tetragonal Mg4GaSn5 (space group P4/mmm, tetragonal) / PET-OMAD-S (machine-learned potential) / lowest optical phonon at the zone centre (negative if imaginary): 20.19 cm⁻¹
triclinic C6H6In2F2O4 (space group P-1, triclinic) / rVV10 / lowest optical phonon at the zone centre (negative if imaginary): 59.82 cm⁻¹
tetragonal CaScPb6 (space group P4/mmm, tetragonal) / PET-OMat-S (machine-learned potential) / lowest optical phonon at the zone centre (negative if imaginary): 40.78 cm⁻¹
VReFe4 (space group F-43m) / PET-OMat-S (machine-learned potential) / lowest optical phonon at the zone centre (negative if imaginary): 79.92 cm⁻¹
rhombohedral ScMoN2 (space group R-3m, rhombohedral) / PET-OMAD-S (machine-learned potential) / lowest optical phonon at the zone centre (negative if imaginary): 194.3 cm⁻¹
AuZn2Sn (space group P4/mmm) / GGA-PBEsol / lowest optical phonon at the zone centre (negative if imaginary): -28.16 cm⁻¹
rhombohedral LiBrF6 (space group R-3m, rhombohedral) / optB88-vdW / lowest optical phonon at the zone centre (negative if imaginary): -222.0 cm⁻¹
monoclinic C6H8N2O2 (space group P21/c, monoclinic), at 1.5 GPa / HSE06+D3(BJ) / lowest optical phonon at the zone centre (negative if imaginary): 55.98 cm⁻¹